DFT results

formula & space group & functional & calculated energy band gap [eV] \\
\hline
SnHPO$_{3}$ (tin(II) phosphite) & Cc & HSE & 4.41 \\